Computed values

Within r2SCAN meta-GGA, the platinum (1 1 0) surface (top layer Pt, then Pt) is found to have a tensile surface stress τ averaged over in-plane directions of 2.0 N/m.